Compound; Symmetry; Case; Functional; Calculated minimum direct band gap [eV]
SnGeSi2O8; Pmmm; +0.75% shear strain between [100] and [001]; DFT-PBE; 1.792